| formula | symmetry | system | functional | result |
|---|---|---|---|---|
| RbKCo4Te4 | C2/m | spins alternating (110) planes | DFT-PBEsol | volume per atom 22.8 A^3/atom |
| CH4N2O | P21212, #18 | - | r2SCAN+D3(BJ) | calculated minimum direct energy gap 6.079 eV |